DFT results

## SiO2(101) (α-cristobalite, 4.9 single silanols/nm²), band of the O-H stretch of weakly hydrogen-bonded OH bonded to Si (the higher in wavenumber of 2 such; one mode per cell) at the reacting site after the step O-H* + RuCpEt(CO)2 → O-Ru(C5H5)(CO)2* + C2H6, in-plane cell area of 1.6 nm²
PBEsol results
remark: such values missed their lab check in r2SCAN+rVV10; the product may have lower forms
harmonic wavenumber: 3686 cm⁻¹